H_O in a-InMgO (In:Mg = 5:1) (charge -1, with H bonded to In at 1.83 Å, Mg at 2.22 Å, In at 2.44 Å, and 2.39 Å from the nearest O) was studied in r2SCAN (remark: a learned potential made the glass; this method's wavenumbers just missed their lab check), where its highest harmonic vibrational frequency of H equals 1517 cm^-1 and its net Bader charge of H equals -0.52 e.
hydrogen-occupied oxygen vacancy (one H) in amorphous SnO2 (Sn–H–Sn bridge in charge state +1, bonds of 1.87 and 1.89 Å, min. H···O separation 2.41 Å) was studied in r2SCAN (remark: a learned potential made the glass; this method's wavenumbers just missed their lab check), where its highest harmonic vibrational frequency of H equals 1686 cm^-1 and its net Bader charge of H equals -0.46 e.
H_O in a-InTiO (In:Ti = 5:1) (In–H–In bridge in charge state -1, bonds of 1.87 and 1.89 Å, min. H···O separation 2.37 Å) was studied in r2SCAN (remark: a learned potential made the glass; this method's wavenumbers just missed their lab check), where its highest harmonic vibrational frequency of H equals 1454 cm^-1 and its net Bader charge of H equals -0.46 e.
Within r2SCAN, hydrogen interstitial defect in amorphous In-Hf-Zn oxide of metal composition In:Hf:Zn = 3:1:2 (defect charge -1, H lying 2.50 Å from the closest O and bound to Zn at 1.77 Å and to In at 1.99 and 2.10 Å) (remark: a learned potential made the glass; this method's wavenumbers just missed their lab check) is found to have a highest harmonic vibrational frequency of H of 1346 cm^-1 and a net Bader charge of H of -0.50 e.
an O vacancy holding one H in amorphous In-Si oxide (In:Si = 14:1) (charge +1, with H bonded to Si at 1.55 Å, In at 2.04 Å, and 2.41 Å from the nearest O) was studied in r2SCAN (remark: a learned potential made the glass; this method's wavenumbers just missed their lab check), where its highest harmonic vibrational frequency of H equals 1884 cm^-1 and its net Bader charge of H equals -0.72 e.
Within r2SCAN, one H substituting for O in amorphous In-Sn-Zn oxide (In:Sn:Zn = 3:1:2) (defect charge +1, H lying 2.57 Å from the closest O and bound to Zn at 1.89 Å and to In at 1.96 and 2.07 Å) (remark: a learned potential made the glass; this method's wavenumbers just missed their lab check) is found to have a highest harmonic vibrational frequency of H of 1309 cm^-1 and a net Bader charge of H of -0.48 e.
interstitial H in amorphous In-La oxide (In:La = 5:1) (charge -1, with H bonded to In at 1.94 Å, In at 1.94 Å, La at 2.77 Å, and 2.67 Å from the nearest O) was studied in r2SCAN (remark: a learned potential made the glass; this method's wavenumbers just missed their lab check), where its highest harmonic vibrational frequency of H equals 1457 cm^-1 and its net Bader charge of H equals -0.50 e.
H_O in a-SnZnO (Sn:Zn = 1:2) (q = -1, d(H–Zn) = 1.64, 1.73, 2.01 Å, shortest d(H–O) = 2.45 Å) was studied in r2SCAN (remark: a learned potential made the glass; this method's wavenumbers just missed their lab check), where its highest harmonic vibrational frequency of H equals 1558 cm^-1 and its net Bader charge of H equals -0.44 e.
interstitial H in amorphous In-Sn-Zn oxide (In:Sn:Zn = 1:1:1) (charge -1, with H bonded to Zn at 1.74 Å, Sn at 1.78 Å, and 2.44 Å from the nearest O) was studied in r2SCAN (remark: a learned potential made the glass; this method's wavenumbers just missed their lab check), where its highest harmonic vibrational frequency of H equals 1704 cm^-1 and its net Bader charge of H equals -0.40 e.